Computed values

## NaCeIn₂Cl₆ [#12]
HSE06 results
calculated lowest direct bandgap: 4.03 eV

## Ag₃ReI₂Br₆ [#12]
HSE06 results
calculated E_gap: 0.0 eV